Computed values

compound, space group, theory, result
ZrRhPdZn, I-4m2, r²SCAN, mean Bader charge (Zr) 1.71 e; mean Bader charge (Rh) -0.98 e; mean Bader charge (Pd) -0.86 e; mean Bader charge (Zn) 0.13 e
CuPO4, Cc, r²SCAN+rVV10, mean Bader charge (Cu) 1.42 e; mean Bader charge (P) 3.85 e; mean Bader charge (O) -1.32 e
RbEr2Cu3S5, Cmcm, r²SCAN, mean Bader charge (Rb) 0.82 e; mean Bader charge (Er) 1.92 e; mean Bader charge (Cu) 0.46 e; mean Bader charge (S) -1.21 e
Rb2AgYbCl6, Fm-3m, r²SCAN+rVV10, mean Bader charge (Rb) 0.90 e; mean Bader charge (Ag) 0.70 e; mean Bader charge (Yb) 1.99 e; mean Bader charge (Cl) -0.75 e